bare W(110) as against amorphous SiO2 with 4.1 × 10¹⁴ OH/cm², initial uptake of dimethylbis(methylcyclopentadienyl)hafnium with no inhibitor, p_precursor = 10 Pa by transition-state theory on r²SCAN+rVV10 (no better than guessing on published processes) (remark: this method missed its lab check on sticking probabilities; first steps on ideal surfaces, not a film's selectivity; one patch of a glass that a learned potential made; the slab has a lower form; this approach missed its lab check on selectivity; uptake on W(110) may be too high) -> log10 of the relative uptake rate on W(110) versus SiO2 at 150 °C 0.7, log10 of the relative uptake rate on W(110) versus SiO2 at 250 °C 1.7, log10 of the relative uptake rate on W(110) versus SiO2 at 350 °C 2.4